First-principles data

* InAlSb2 (Pmm2): PET-MAD-S 1.6 (machine-learned potential) volume 25.4 A^3/atom
* intermetallic AlW₃ (#225): PET-MAD-S 1.6 (machine-learned potential) volume 15.6 A^3/atom
* tungsten molybdenum nitride (WMoN₂) (#156), uniaxial [112̄0] strain of +1%: PET-OMAD-S (machine-learned potential) volume 11.5 A^3/atom
* strontium calcium titanium oxide (SrCaTi₂O₆) (#63): rigid-ion Morse (force field) volume 11.7 A^3/atom